Formula, Symmetry, Case, Theory, Remark, Defect formation energy relative to the lowest-energy B site at the Si-rich limit where a native defect becomes spontaneous [eV]
molybdenum disilicide, I4/mmm, B on the Si site, r²SCAN, not checked against measurements, 1.51